Relaxed structures from a DFT study of CH3CH2NHCH3 adsorbed on Co/Si-terminated CoSi2(110)

They can include metastable forms and reference structures, such as a clean host or a free molecule. Learned potentials proposed many of the starting structures, and made any amorphous part.

A slab (C3Co30H9NSi60), relaxed in rev-vdW-DF2 with the first 54 atoms held:
103
Lattice="11.3475 0 0 -3.7825 10.6985 0 0 0 25" pbc="T T F"
Co 0 0 6
Si 6.935 0.446 6
Si 9.456 1.337 6
Co 5.043 1.783 6
Si 0.63 2.229 6
Si 3.152 3.12 6
Co -1.261 3.566 6
Si 5.674 4.012 6
Si 8.195 4.904 6
Co 3.783 5.349 6
Si -0.63 5.795 6
Si 1.891 6.687 6
Co -2.522 7.132 6
Si 4.413 7.578 6
Si 6.935 8.47 6
Co 2.522 8.915 6
Si -1.891 9.361 6
Si 0.63 10.253 6
Si 1.261 0.446 7.891
Co 8.195 0.892 7.891
Si 3.783 1.337 7.891
Si 6.304 2.229 7.891
Co 1.891 2.675 7.891
Si 8.826 3.12 7.891
Si 0 4.012 7.891
Co 6.935 4.458 7.891
Si 2.522 4.904 7.891
Si 5.043 5.795 7.891
Co 0.63 6.241 7.891
Si 7.565 6.687 7.891
Si -1.261 7.578 7.891
Co 5.674 8.024 7.891
Si 1.261 8.47 7.891
Si 3.782 9.361 7.891
Co -0.63 9.807 7.891
Si 6.304 10.253 7.891
Co 0 0 9.783
Si 6.935 0.446 9.783
Si 9.456 1.337 9.783
Co 5.043 1.783 9.783
Si 0.63 2.229 9.783
Si 3.152 3.12 9.783
Co -1.261 3.566 9.783
Si 5.674 4.012 9.783
Si 8.195 4.904 9.783
Co 3.783 5.349 9.783
Si -0.63 5.795 9.783
Si 1.891 6.687 9.783
Co -2.522 7.132 9.783
Si 4.413 7.578 9.783
Si 6.935 8.47 9.783
Co 2.522 8.915 9.783
Si -1.891 9.361 9.783
Si 0.63 10.253 9.783
Co 8.218 0.884 11.641
Co 1.883 2.65 11.615
Co 0.631 6.24 11.624
Co -0.655 9.816 11.613
Si 3.788 1.335 11.695
Si 6.305 2.209 11.687
Si 8.842 3.118 11.691
Si -0.003 4.01 11.689
Co 6.933 4.458 11.684
Si 2.52 4.887 11.684
Si 5.033 5.811 11.682
Si 7.576 6.694 11.688
Si -1.267 7.578 11.69
Co 5.686 8.05 11.662
Si 1.251 8.482 11.687
Si 3.766 9.363 11.693
Si 1.21 0.427 11.779
Si 6.358 10.279 11.771
Si 6.938 0.459 13.535
Si 9.424 1.345 13.539
Si 0.692 2.279 13.539
Si 5.595 3.98 13.48
Si 8.271 4.93 13.497
Co 3.761 5.346 13.544
Si -0.6 5.805 13.547
Si 1.853 6.686 13.54
Si 4.368 7.564 13.51
Si 6.949 8.457 13.518
Co 5.035 1.76 13.558
Si 3.107 3.097 13.568
Co -1.24 3.551 13.564
Co -2.513 7.153 13.565
Co 2.502 8.928 13.553
Si -1.807 9.364 13.553
Si 0.568 10.221 13.566
Co 0.004 0.019 13.795
H 5.065 9.807 15.637
H 2.25 0.422 15.896
N -3.605 10.647 15.923
H 7.932 9.644 16.051
H 9.949 1.255 16.404
H 1.171 1.764 16.353
C 1.348 0.685 16.461
C 10.32 0.273 16.742
C 5.457 9.913 16.658
H 5.833 8.93 16.984
H 4.616 10.187 17.312
H 1.495 0.451 17.53
H 10.641 0.391 17.794

A slab (C3Co30H9NSi60), relaxed in rev-vdW-DF2 with the first 54 atoms held:
103
Lattice="11.3475 0 0 -3.7825 10.6985 0 0 0 25" pbc="T T F"
Co 0 0 6
Si 6.935 0.446 6
Si 9.456 1.337 6
Co 5.043 1.783 6
Si 0.63 2.229 6
Si 3.152 3.12 6
Co -1.261 3.566 6
Si 5.674 4.012 6
Si 8.195 4.904 6
Co 3.783 5.349 6
Si -0.63 5.795 6
Si 1.891 6.687 6
Co -2.522 7.132 6
Si 4.413 7.578 6
Si 6.935 8.47 6
Co 2.522 8.915 6
Si -1.891 9.361 6
Si 0.63 10.253 6
Si 1.261 0.446 7.891
Co 8.195 0.892 7.891
Si 3.783 1.337 7.891
Si 6.304 2.229 7.891
Co 1.891 2.675 7.891
Si 8.826 3.12 7.891
Si 0 4.012 7.891
Co 6.935 4.458 7.891
Si 2.522 4.904 7.891
Si 5.043 5.795 7.891
Co 0.63 6.241 7.891
Si 7.565 6.687 7.891
Si -1.261 7.578 7.891
Co 5.674 8.024 7.891
Si 1.261 8.47 7.891
Si 3.782 9.361 7.891
Co -0.63 9.807 7.891
Si 6.304 10.253 7.891
Co 0 0 9.783
Si 6.935 0.446 9.783
Si 9.456 1.337 9.783
Co 5.043 1.783 9.783
Si 0.63 2.229 9.783
Si 3.152 3.12 9.783
Co -1.261 3.566 9.783
Si 5.674 4.012 9.783
Si 8.195 4.904 9.783
Co 3.783 5.349 9.783
Si -0.63 5.795 9.783
Si 1.891 6.687 9.783
Co -2.522 7.132 9.783
Si 4.413 7.578 9.783
Si 6.935 8.47 9.783
Co 2.522 8.915 9.783
Si -1.891 9.361 9.783
Si 0.63 10.253 9.783
Co 8.172 0.903 11.613
Co 1.91 2.669 11.627
Co 6.931 4.434 11.616
Co 5.677 8.026 11.63
Si 1.242 0.453 11.699
Si 8.835 3.118 11.7
Si 0.001 3.988 11.69
Si 2.54 4.9 11.691
Si 5.045 5.79 11.689
Co 0.627 6.238 11.682
Si 7.566 6.669 11.686
Si -1.272 7.592 11.685
Si 1.269 8.474 11.684
Si 3.778 9.363 11.688
Co -0.625 9.829 11.66
Si 6.297 10.27 11.693
Si 3.831 1.364 11.763
Si 6.251 2.212 11.774
Si 3.093 3.131 13.538
Si -0.705 5.758 13.486
Si 1.969 6.705 13.494
Co 8.808 7.129 13.546
Si 4.439 7.58 13.543
Si 6.911 8.479 13.534
Si -1.933 9.355 13.523
Si 0.65 10.237 13.506
Co 11.329 0.026 13.566
Si 7.004 0.455 13.551
Si 9.383 1.302 13.569
Si 0.671 2.25 13.56
Co 10.089 3.532 13.564
Si 5.753 4.06 13.554
Si 8.158 4.873 13.575
Co 3.811 5.328 13.564
Co 2.531 8.932 13.558
Co 5.039 1.78 13.771
H 2.979 1.19 15.863
N 4.931 1.958 15.871
H 4.632 2.939 15.949
H 6.961 2.499 16.103
H 4.212 0.086 16.488
H 6.583 0.801 16.495
C 3.865 1.131 16.513
C 6.227 1.838 16.58
H 6.136 2.104 17.645
C 3.495 1.564 17.926
H 3.192 2.623 17.945
H 2.638 0.969 18.272
H 4.31 1.421 18.648

A slab (C3Co30H9NSi60), relaxed in rev-vdW-DF2 with the first 54 atoms held:
103
Lattice="11.3475 0 0 -3.7825 10.6985 0 0 0 25" pbc="T T F"
Co 0 0 6
Si 6.935 0.446 6
Si 9.456 1.337 6
Co 5.043 1.783 6
Si 0.63 2.229 6
Si 3.152 3.12 6
Co -1.261 3.566 6
Si 5.674 4.012 6
Si 8.195 4.904 6
Co 3.783 5.349 6
Si -0.63 5.795 6
Si 1.891 6.687 6
Co -2.522 7.132 6
Si 4.413 7.578 6
Si 6.935 8.47 6
Co 2.522 8.915 6
Si -1.891 9.361 6
Si 0.63 10.253 6
Si 1.261 0.446 7.891
Co 8.195 0.892 7.891
Si 3.783 1.337 7.891
Si 6.304 2.229 7.891
Co 1.891 2.675 7.891
Si 8.826 3.12 7.891
Si 0 4.012 7.891
Co 6.935 4.458 7.891
Si 2.522 4.904 7.891
Si 5.043 5.795 7.891
Co 0.63 6.241 7.891
Si 7.565 6.687 7.891
Si -1.261 7.578 7.891
Co 5.674 8.024 7.891
Si 1.261 8.47 7.891
Si 3.782 9.361 7.891
Co -0.63 9.807 7.891
Si 6.304 10.253 7.891
Co 0 0 9.783
Si 6.935 0.446 9.783
Si 9.456 1.337 9.783
Co 5.043 1.783 9.783
Si 0.63 2.229 9.783
Si 3.152 3.12 9.783
Co -1.261 3.566 9.783
Si 5.674 4.012 9.783
Si 8.195 4.904 9.783
Co 3.783 5.349 9.783
Si -0.63 5.795 9.783
Si 1.891 6.687 9.783
Co -2.522 7.132 9.783
Si 4.413 7.578 9.783
Si 6.935 8.47 9.783
Co 2.522 8.915 9.783
Si -1.891 9.361 9.783
Si 0.63 10.253 9.783
Co 8.217 0.881 11.613
Co 6.932 4.455 11.629
Co 5.677 8.045 11.614
Co -0.651 9.814 11.631
Si 3.801 1.332 11.699
Si 6.31 2.213 11.693
Co 1.885 2.651 11.657
Si 8.831 3.119 11.688
Si -0.007 4.006 11.685
Si 2.533 4.888 11.685
Si 5.042 5.811 11.686
Co 0.634 6.243 11.682
Si 7.565 6.69 11.688
Si -1.279 7.583 11.691
Si 1.26 8.494 11.69
Si 3.774 9.363 11.7
Si 1.209 0.419 11.766
Si 6.354 10.269 11.772
Si 0.617 2.242 13.51
Si 3.187 3.124 13.526
Si 5.701 4.005 13.535
Si 8.171 4.901 13.543
Co 3.8 5.351 13.547
Si -0.706 5.776 13.495
Si 1.967 6.723 13.485
Si 6.86 8.415 13.545
Si -1.836 9.357 13.546
Si 7.004 0.481 13.569
Si 9.385 1.331 13.55
Co 5.061 1.761 13.566
Co 10.079 3.549 13.558
Co 8.801 7.154 13.565
Si 4.452 7.606 13.575
Co 2.521 8.949 13.563
Si 0.596 10.234 13.557
Co 11.341 0 13.772
H 7.967 9.534 15.946
H 5.577 9.883 15.874
N 7.586 10.487 15.872
H 1.949 0.629 16.094
H 9.653 0.801 16.529
H 0.597 1.726 16.477
C 6.244 10.463 16.527
C 0.964 0.694 16.572
H 1.06 0.439 17.638
H 6.649 8.841 17.916
C 6.24 9.863 17.928
H 5.203 9.799 18.29
H 6.808 10.459 18.654

A slab (C3Co30H9NSi60), relaxed in rev-vdW-DF2 with the first 54 atoms held:
103
Lattice="11.3475 0 0 -3.7825 10.6985 0 0 0 25" pbc="T T F"
Co 0 0 6
Si 6.935 0.446 6
Si 9.456 1.337 6
Co 5.043 1.783 6
Si 0.63 2.229 6
Si 3.152 3.12 6
Co -1.261 3.566 6
Si 5.674 4.012 6
Si 8.195 4.904 6
Co 3.783 5.349 6
Si -0.63 5.795 6
Si 1.891 6.687 6
Co -2.522 7.132 6
Si 4.413 7.578 6
Si 6.935 8.47 6
Co 2.522 8.915 6
Si -1.891 9.361 6
Si 0.63 10.253 6
Si 1.261 0.446 7.891
Co 8.195 0.892 7.891
Si 3.783 1.337 7.891
Si 6.304 2.229 7.891
Co 1.891 2.675 7.891
Si 8.826 3.12 7.891
Si 0 4.012 7.891
Co 6.935 4.458 7.891
Si 2.522 4.904 7.891
Si 5.043 5.795 7.891
Co 0.63 6.241 7.891
Si 7.565 6.687 7.891
Si -1.261 7.578 7.891
Co 5.674 8.024 7.891
Si 1.261 8.47 7.891
Si 3.782 9.361 7.891
Co -0.63 9.807 7.891
Si 6.304 10.253 7.891
Co 0 0 9.783
Si 6.935 0.446 9.783
Si 9.456 1.337 9.783
Co 5.043 1.783 9.783
Si 0.63 2.229 9.783
Si 3.152 3.12 9.783
Co -1.261 3.566 9.783
Si 5.674 4.012 9.783
Si 8.195 4.904 9.783
Co 3.783 5.349 9.783
Si -0.63 5.795 9.783
Si 1.891 6.687 9.783
Co -2.522 7.132 9.783
Si 4.413 7.578 9.783
Si 6.935 8.47 9.783
Co 2.522 8.915 9.783
Si -1.891 9.361 9.783
Si 0.63 10.253 9.783
Co 1.895 2.696 11.614
Co 6.914 4.465 11.631
Co 0.652 6.23 11.613
Co -0.633 9.805 11.629
Si 1.259 0.462 11.686
Co 8.198 0.894 11.682
Si 3.782 1.341 11.689
Si 6.286 2.234 11.691
Si 8.824 3.145 11.69
Si -0.009 4.014 11.7
Si 7.583 6.682 11.699
Si -1.255 7.562 11.693
Co 5.667 8.001 11.657
Si 1.266 8.469 11.688
Si 3.775 9.356 11.685
Si 6.315 10.238 11.685
Si 2.572 4.92 11.772
Si 4.992 5.769 11.765
Co 0.017 0.002 13.547
Si 6.858 0.427 13.494
Si 9.532 1.373 13.485
Si 3.076 3.067 13.547
Si 5.728 4.008 13.544
Si 1.82 6.681 13.549
Si 4.398 7.592 13.509
Si 6.971 8.475 13.525
Si -1.864 9.354 13.535
Si 0.605 10.251 13.543
Co 5.018 1.805 13.565
Si 0.67 2.258 13.576
Co -1.262 3.599 13.563
Si 8.161 4.886 13.557
Si -0.561 5.83 13.568
Co -2.505 7.111 13.566
Co 2.514 8.899 13.558
Co 3.777 5.351 13.771
H 1.798 4.561 15.893
N 3.81 5.147 15.872
H 4.176 4.188 15.95
H 5.751 5.962 16.076
C 2.471 5.15 16.532
H 2.106 6.189 16.511
H 4.418 7.077 16.474
C 4.772 6.04 16.564
H 4.875 5.783 17.629
C 2.463 4.583 17.946
H 2.869 3.559 17.96
H 1.426 4.532 18.308
H 3.033 5.195 18.659

A slab (C3Co30H9NSi60), relaxed in rev-vdW-DF2 with the first 54 atoms held:
103
Lattice="11.3475 0 0 -3.7825 10.6985 0 0 0 25" pbc="T T F"
Co 0 0 6
Si 6.935 0.446 6
Si 9.456 1.337 6
Co 5.043 1.783 6
Si 0.63 2.229 6
Si 3.152 3.12 6
Co -1.261 3.566 6
Si 5.674 4.012 6
Si 8.195 4.904 6
Co 3.783 5.349 6
Si -0.63 5.795 6
Si 1.891 6.687 6
Co -2.522 7.132 6
Si 4.413 7.578 6
Si 6.935 8.47 6
Co 2.522 8.915 6
Si -1.891 9.361 6
Si 0.63 10.253 6
Si 1.261 0.446 7.891
Co 8.195 0.892 7.891
Si 3.783 1.337 7.891
Si 6.304 2.229 7.891
Co 1.891 2.675 7.891
Si 8.826 3.12 7.891
Si 0 4.012 7.891
Co 6.935 4.458 7.891
Si 2.522 4.904 7.891
Si 5.043 5.795 7.891
Co 0.63 6.241 7.891
Si 7.565 6.687 7.891
Si -1.261 7.578 7.891
Co 5.674 8.024 7.891
Si 1.261 8.47 7.891
Si 3.782 9.361 7.891
Co -0.63 9.807 7.891
Si 6.304 10.253 7.891
Co 0 0 9.783
Si 6.935 0.446 9.783
Si 9.456 1.337 9.783
Co 5.043 1.783 9.783
Si 0.63 2.229 9.783
Si 3.152 3.12 9.783
Co -1.261 3.566 9.783
Si 5.674 4.012 9.783
Si 8.195 4.904 9.783
Co 3.783 5.349 9.783
Si -0.63 5.795 9.783
Si 1.891 6.687 9.783
Co -2.522 7.132 9.783
Si 4.413 7.578 9.783
Si 6.935 8.47 9.783
Co 2.522 8.915 9.783
Si -1.891 9.361 9.783
Si 0.63 10.253 9.783
Co 8.193 0.876 11.619
Co 6.915 4.46 11.621
Co 0.608 6.235 11.604
Co 5.701 8.034 11.597
Si 1.281 0.434 11.68
Si 3.795 1.323 11.692
Si 6.321 2.238 11.663
Si 8.803 3.116 11.69
Si -0.033 4.029 11.694
Si 2.509 4.941 11.699
Si 5.059 5.824 11.669
Si 7.581 6.683 11.703
Si -1.275 7.56 11.705
Si 1.283 8.444 11.701
Si 3.797 9.337 11.691
Co -0.612 9.792 11.669
Si 6.312 10.257 11.688
Co 1.926 2.696 11.788
Si 0.428 2.182 13.38
Co 5.106 1.79 13.499
Co 3.765 5.589 13.506
Si -1.918 9.336 13.514
Si 0.753 10.237 13.522
Co 7.554 10.681 13.542
Si 6.965 0.37 13.553
Si 9.377 1.308 13.578
Si 3.31 3.27 13.582
Co 10.01 3.581 13.567
Si 5.663 4.107 13.598
Si 8.074 4.882 13.579
Si -0.6 5.787 13.57
Si 1.705 6.625 13.599
Co 8.835 7.093 13.573
Si 4.656 7.711 13.643
Si 6.939 8.439 13.568
Co 2.603 8.768 13.569
H 2.309 1.163 15.281
H 1.646 3.566 15.388
N 2.622 3.235 15.5
H 3.265 5.204 15.947
C 2.584 1.857 16.09
H 3.615 1.614 16.387
H 4.389 3.904 16.444
C 3.333 4.196 16.383
H 0.578 1.982 16.905
C 1.597 1.725 17.238
H 2.882 4.201 17.385
H 1.577 0.678 17.575
H 1.856 2.351 18.103
